Computed values

Calculations on a Ga atom (bonded to 4 O; 2.92 Å from the defect) at interstitial H (charge -1; as H on metal; nearest metals Ga at 1.5 Å, Zn at 2.3 Å, Ga at 2.5 Å, Ga at 2.9 Å and Zn at 3.0 Å) in InGaZnO₄ in the amorphous state with HSE06 on r2SCAN geometries (remark: such values missed their lab check; a learned potential made the glass; the structure isn't a minimum in HSE06; usually not the lowest form at this charge) yield a ⁷¹Ga C_Q of -14.9 MHz.